First-principles data

crystal & space group & system & method & WF [eV] \\
\hline
Ti4MoCo(130) slab & Cmmm & - & r²SCAN & 3.31 \\
HfZn(211) slab & Pm-3m & - & r²SCAN & 3.89 \\
Ta2ReOs(211) slab & Fm-3m & - & r²SCAN & 4.20 \\
FePd5 & Cmmm & (100) surface & r²SCAN & 4.81 \\